With ωB97M-V//ωB97X-D3(BJ), we obtain for gaseous MoF4(OH) (name: tetrafluoro(hydroxo)molybdenum) (remark: a structure keeps a stray imaginary mode) a cation energy change on optimisation from the neutral molecule's geometry of -0.54 eV. Calculations on an O atom (bonded to 1 In and 2 Ga; 2.98 Å from the defect) at an O vacancy holding one H (charge +1; as H on metal; the missing O was bonded to 1 In and 2 Ga; nearest metals Ga at 1.9 Å, Ga at 2.0 Å, In at 2.3 Å, In at 3.3 Å and Ga at 3.5 Å) in a-In-Ga-O (cation ratio In:Ga = 1:2) with LAK on r²SCAN geometries (remark: such values missed their lab check; a learned potential made the glass) yield a ¹⁷O NMR quadrupolar coupling parameter C_Q of 4.15 MHz. With LAK on r²SCAN geometries, we obtain for an In atom (bonded to 5 O; 3.13 Å from the defect) at an O vacancy holding one H (charge +1; as H on metal; the missing O was bonded to 1 In and 2 Zn; nearest metals Zn at 2.0 Å, Zn at 2.2 Å, In at 2.5 Å, Zn at 3.0 Å and In at 3.1 Å) in amorphous InGaZnO_x (In/Ga/Zn molar ratio 2/1/3) (remark: such values missed their lab check, which had only other elements; a learned potential made the glass) a quadrupole coupling constant C_Q of ¹¹⁵In of -279 MHz. With HISS, we obtain for Bi<sub>Si</sub> in beta-silicon nitride (spin magnetic moments of 1 and 0 μB in charge states -2 and -3, respectively) (remark: it has rearranged away from the named sites; this method missed its lab check) a transition level ε(3-/2-) measured from the VBM of 5.76 eV and a transition level ε(3-/2-) measured down from the CBM of 0.86 eV.